First-principles data

compound & space group & functional & result \\
\hline
CuPdPtSc & #119 & DFT (r2SCAN) & elastic constant (C11) 220 GPa; elastic constant (C12) 126 GPa; elastic constant (C13) 141 GPa; elastic constant (C33) 212 GPa; elastic constant (C44) 79.7 GPa; elastic constant (C66) 83.1 GPa \\
B₄CoFe₃ & #6 & DFT (r2SCAN) & elastic constant (C44) 192 GPa; elastic constant (C55) 149 GPa; elastic constant (C66) 193 GPa; elastic constant (C15) 11.9 GPa; elastic constant (C25) 4.8 GPa; elastic constant (C35) 4.6 GPa \\
NiO₈P₂Sn & #11 & r2SCAN+U & elastic constant (C11) 131 GPa; elastic constant (C12) 17.3 GPa; elastic constant (C13) 38.6 GPa; elastic constant (C22) 145 GPa; elastic constant (C23) 6.7 GPa; elastic constant (C33) 137 GPa \\
Mg3ZrTi2N6 & C2/m & DFT (r2SCAN) & elastic constant (C44) 116 GPa; elastic constant (C55) 121 GPa; elastic constant (C66) 182 GPa; elastic constant (C15) 21.6 GPa; elastic constant (C25) -25.6 GPa; elastic constant (C35) -1.5 GPa \\
Cu₂FePd₂ & #12 & DFT (r2SCAN) & elastic constant (C46) -11.5 GPa \\
Ag₈S₆Ti & #33 & DFT (r2SCAN) & elastic constant (C44) 12.4 GPa; elastic constant (C55) 11.2 GPa; elastic constant (C66) 8.2 GPa \\
MgO₉Sr₃Ta₂ & #164 & DFT (r2SCAN) & elastic constant (C11) 282 GPa; elastic constant (C12) 91.0 GPa; elastic constant (C13) 90.4 GPa; elastic constant (C33) 288 GPa; elastic constant (C44) 92.2 GPa; elastic constant (C14) 1.9 GPa \\
IrRuS₄ & #14 & DFT (r2SCAN) & elastic constant (C46) -3.0 GPa \\